Computed values

| Formula | Symmetry | Functional | Volume [Å³/atom] |
|---|---|---|---|
| HfZrTi₂N₄ | R3m | PBE | 11 |
| HfZr₃O₈ | P4̄m2 | CHGNet 0.3.0 (machine-learned potential) | 15 |